Simulation summary

[HSE03] TaZr3Se8, P substituting for Se (site 4 of 4) in a sheet, P doping level: 6.25%: workfunction = 5.10 eV
[HSE06+D3(BJ)] SrBi2S4 in R-3m, Sb substituting for Bi, 1 in 8: calculated largest energy gap near the Fermi level = 1.677 eV, calculated energy of the lowest unoccupied state relative to the highest occupied state = 1.677 eV
[r2SCAN meta-GGA] (11-20)-oriented In2Ni2Mg3 surface in R-3m, slab thickness = 11.2 Å: workfunction = 4.21 eV
[r2SCAN meta-GGA] Ti2NiAl in P4/mmm, neutral H interstitial, 32-atom cell: N(E) within ~0.4 eV of E_F = 0.974 states/eV per atom
[DFT (PBEsol)] Ag3Pd2Mg4 in P-3m1: minimum optical phonon frequency ω_min at the Γ point (imaginary modes negative) = 62.06 cm-1
[DFT (PBEsol)] InZr3N2 in P63/mmc: N(E) within ~0.4 eV of E_F = 0.482 states/eV per atom
[r2SCAN meta-GGA] GaCoRuMn in F-43m, Al substituting for Ga, 1 out of 8: N(E) within ~0.4 eV of E_F = 0.814 states/eV per atom, spin polarization P close to the Fermi level = 58.14 %, net μ_spin per cell = 25.98 μB, largest atomic spin magnetic moment = 3.216 μB
[PET-OMAD-S (machine-learned potential)] MgTiAu4 in P4/mmm (remark: without LO-TO splitting): maximum zone-center phonon frequency (no LO-TO splitting) = 247 cm-1
[vdW-DF-cx] NiScSi3 in Cmmm: N(E) within ~0.2 eV of E_F = 0.266 states/eV per atom
[r2SCAN meta-GGA] Ga5InAs3Sb3 in Pm, Hg substituting for Ga (site 5 of 5), 1 out of 10: calculated energy of the lowest unoccupied state relative to the highest occupied state = 0.000 eV
[SOGGA] Cu4CsS3 in P4/mmm, Ni substituting for Cu, 1 out of 16: N(E) within ~0.4 eV of E_F = 0.545 states/eV per atom, spin polarization P close to the Fermi level = -5.07 %, net μ_spin per cell = 1.274 μB, largest atomic spin magnetic moment = 0.613 μB
[r2SCAN meta-GGA] Sc3LuH4O4Se4 in Cm: mixing enthalpy with respect to P21/m LuHOSe and P21/m ScHOSe = 3.555 meV atom⁻¹